Q: What does DFT (PBEsol) give for monoclinic ordered NaSbSe1.5S0.5 in Pm, #6?
A: The onset of strong absorption (10 per μm) is 1.838 eV, the reflectance at 589 nm is 45.98 %, the refractive index at 589 nm is 4.984, the extinction coefficient at 589 nm is 1.048, the refractive index at 193 nm is 0.805 and the extinction coefficient at 193 nm is 1.411.

Task: estimate the DFT (PBEsol) result for a neutral Te vacancy (5-fold site) in CeTe2 in P4/nmm (24-atom cell, Ce-rich).
Answer: formation energy 1.54 eV

Q: What does AM05 give for the (11-20) surface of TiVMo2N4 in P3m1 (4.2 Å film) (remark: doubtful: it includes the strain energy of another functional's geometry)?
A: The surface energy is 2.81 J/m².

Q: What does DFT (r2SCAN) give for the (10-10) surface of CaY2Ag6 in P6/mmm (7.0 Å film)?
A: The surface energy is 1.07 J/m².

Task: estimate the hybrid DFT (HSE06) result for neutral antisite silver on the tin sublattice (site 1 of 3) in tetragonal Sr-Ag-Al-Sn compound Sr2Ag3AlSn4 in P-4m2, #115 (30-atom cell, μi = μi(pure element)) (remark: doubtful: it includes the strain energy of another functional's geometry).
Answer: formation energy 0.37 eV

Task: estimate the DFT (r2SCAN) result for a thin film exposing the (110) face of Sr-Zr-Pt compound SrZrPt2 (thickness t ≈ 10 Å (ordered-cell indices)).
Answer: density of states within about 0.2 eV of the Fermi level 0.574 states/eV per atom

Q: What does DFT (r2SCAN) give for the monoclinic Y-Cu-In compound Y4CuIn(010) surface in P21/m, #11 (10.4 Å thin film)?
A: The work function is 2.59 eV.

Task: estimate the PET-OMat-S (machine-learned potential) result for tetragonal ordered Ag2Te0.5Se2.5 in I4/m, #87.
Answer: bulk modulus 59 GPa